According to r2SCAN+rVV10, amorphous Si50Al36Ti14 oxide (remark: a learned potential made the glass) has a Cahill-Pohl minimum thermal conductivity at 300 K of 1.2 W m⁻¹ K⁻¹, a glass-limit thermal conductivity from Cahill's formula for T ≫ ΘD of 1.4 W m⁻¹ K⁻¹, a longitudinal sound speed cL of 6.32 km/s and a transverse acoustic velocity of 3.64 km/s.
According to r2SCAN+rVV10, amorphous antimony-tellurium-selenium (11 at.% Sb, 59 at.% Te and 30 at.% Se) (remark: a learned potential made the glass; its conductivities tend to be high) has a Cahill-Pohl minimum thermal conductivity at 300 K of 0.23 W m⁻¹ K⁻¹, a glass-limit thermal conductivity from Cahill's formula for T ≫ ΘD of 0.24 W m⁻¹ K⁻¹, a longitudinal sound speed cL of 2.18 km/s and a transverse acoustic velocity of 1.14 km/s.
According to r2SCAN+rVV10, amorphous In-Sn-W-Mg-O (cation ratio In:Sn:W:Mg = 69:19:7:5) (remark: a learned potential made the glass) has a Cahill-Pohl minimum thermal conductivity at 300 K of 0.86 W m⁻¹ K⁻¹, a glass-limit thermal conductivity from Cahill's formula for T ≫ ΘD of 0.95 W m⁻¹ K⁻¹, a longitudinal sound speed cL of 4.80 km/s and a transverse acoustic velocity of 2.40 km/s.
At the r2SCAN+rVV10 level, amorphous Si₂₀.₅Al₁₈.₁O₄₇.₉N₁₃.₅ (remark: a learned potential made the glass) shows a Cahill-Pohl minimum thermal conductivity at 300 K of 1.3 W m⁻¹ K⁻¹, a glass-limit thermal conductivity from Cahill's formula for T ≫ ΘD of 1.7 W m⁻¹ K⁻¹, a longitudinal sound speed cL of 7.49 km/s and a transverse acoustic velocity of 4.22 km/s.
According to r2SCAN+rVV10, amorphous Zr-Mg-O (cation ratio Zr:Mg = 69:31) (remark: a learned potential made the glass) has a Cahill-Pohl minimum thermal conductivity at 300 K of 1.1 W m⁻¹ K⁻¹, a glass-limit thermal conductivity from Cahill's formula for T ≫ ΘD of 1.4 W m⁻¹ K⁻¹, a longitudinal sound speed cL of 6.33 km/s and a transverse acoustic velocity of 3.29 km/s.
At the r2SCAN+rVV10 level, amorphous C:H (25 at.% H, ρ = 2.478 g/cm³) (remark: a learned potential made the glass) shows a Cahill-Pohl minimum thermal conductivity at 300 K of 2.0 W m⁻¹ K⁻¹, a glass-limit thermal conductivity from Cahill's formula for T ≫ ΘD of 4.8 W m⁻¹ K⁻¹, a longitudinal sound speed cL of 13.4 km/s and a transverse acoustic velocity of 7.96 km/s.
At the r2SCAN+rVV10 level, amorphous Nb-doped HfO₂ (23 cation % Nb) (remark: a learned potential made the glass) shows a Cahill-Pohl minimum thermal conductivity at 300 K of 0.90 W m⁻¹ K⁻¹, a glass-limit thermal conductivity from Cahill's formula for T ≫ ΘD of 0.99 W m⁻¹ K⁻¹, a longitudinal sound speed cL of 4.69 km/s and a transverse acoustic velocity of 2.46 km/s.
At the r2SCAN+rVV10 level, amorphous germanium-silicon-tellurium (27 at.% Ge, 42 at.% Si and 31 at.% Te) (remark: a learned potential made the glass; its conductivities tend to be high) shows a Cahill-Pohl minimum thermal conductivity at 300 K of 0.48 W m⁻¹ K⁻¹, a glass-limit thermal conductivity from Cahill's formula for T ≫ ΘD of 0.50 W m⁻¹ K⁻¹, a longitudinal sound speed cL of 3.73 km/s and a transverse acoustic velocity of 2.16 km/s.
According to r2SCAN+rVV10, amorphous Al75Sc25 oxide (remark: a learned potential made the glass) has a Cahill-Pohl minimum thermal conductivity at 300 K of 1.4 W m⁻¹ K⁻¹, a glass-limit thermal conductivity from Cahill's formula for T ≫ ΘD of 1.8 W m⁻¹ K⁻¹, a longitudinal sound speed cL of 7.75 km/s and a transverse acoustic velocity of 4.14 km/s.
At the r2SCAN+rVV10 level, amorphous indium-arsenic-tellurium (8 at.% In, 16 at.% As and 76 at.% Te) (remark: a learned potential made the glass; its conductivities tend to be high) shows a Cahill-Pohl minimum thermal conductivity at 300 K of 0.23 W m⁻¹ K⁻¹, a glass-limit thermal conductivity from Cahill's formula for T ≫ ΘD of 0.23 W m⁻¹ K⁻¹, a longitudinal sound speed cL of 2.16 km/s and a transverse acoustic velocity of 1.16 km/s.
According to r2SCAN+rVV10, amorphous Al₃₄.₁Si₉.₆O₂₈.₁N₂₈.₁ (remark: a learned potential made the glass) has a Cahill-Pohl minimum thermal conductivity at 300 K of 1.5 W m⁻¹ K⁻¹, a glass-limit thermal conductivity from Cahill's formula for T ≫ ΘD of 2.2 W m⁻¹ K⁻¹, a longitudinal sound speed cL of 8.96 km/s and a transverse acoustic velocity of 5.09 km/s.
According to r2SCAN+rVV10, amorphous germanium-antimony-selenium (35 at.% Ge, 14 at.% Sb and 51 at.% Se) (remark: a learned potential made the glass; its conductivities tend to be high) has a Cahill-Pohl minimum thermal conductivity at 300 K of 0.32 W m⁻¹ K⁻¹, a glass-limit thermal conductivity from Cahill's formula for T ≫ ΘD of 0.33 W m⁻¹ K⁻¹, a longitudinal sound speed cL of 2.60 km/s and a transverse acoustic velocity of 1.42 km/s.
At the r2SCAN+rVV10 level, amorphous Si₃₇.₃Ca₂O₂₉.₂N₃₁.₆ (remark: a learned potential made the glass) shows a Cahill-Pohl minimum thermal conductivity at 300 K of 1.4 W m⁻¹ K⁻¹, a glass-limit thermal conductivity from Cahill's formula for T ≫ ΘD of 2.0 W m⁻¹ K⁻¹, a longitudinal sound speed cL of 8.52 km/s and a transverse acoustic velocity of 4.94 km/s.
At the r2SCAN+rVV10 level, amorphous germanium-antimony-selenium (30 at.% Ge, 37 at.% Sb and 33 at.% Se) (remark: a learned potential made the glass; its conductivities tend to be high) shows a Cahill-Pohl minimum thermal conductivity at 300 K of 0.33 W m⁻¹ K⁻¹, a glass-limit thermal conductivity from Cahill's formula for T ≫ ΘD of 0.33 W m⁻¹ K⁻¹, a longitudinal sound speed cL of 2.71 km/s and a transverse acoustic velocity of 1.47 km/s.
According to r2SCAN+rVV10, amorphous Ta-Ba-Ti-Ge-O (cation ratio Ta:Ba:Ti:Ge = 40:31:17:12) (remark: a learned potential made the glass) has a Cahill-Pohl minimum thermal conductivity at 300 K of 0.67 W m⁻¹ K⁻¹, a glass-limit thermal conductivity from Cahill's formula for T ≫ ΘD of 0.71 W m⁻¹ K⁻¹, a longitudinal sound speed cL of 3.84 km/s and a transverse acoustic velocity of 1.99 km/s.
At the r2SCAN+rVV10 level, amorphous Si₂₀.₆Al₁₈.₃O₄₅.₈N₁₅.₃ (remark: a learned potential made the glass) shows a Cahill-Pohl minimum thermal conductivity at 300 K of 1.4 W m⁻¹ K⁻¹, a glass-limit thermal conductivity from Cahill's formula for T ≫ ΘD of 1.8 W m⁻¹ K⁻¹, a longitudinal sound speed cL of 7.87 km/s and a transverse acoustic velocity of 4.45 km/s.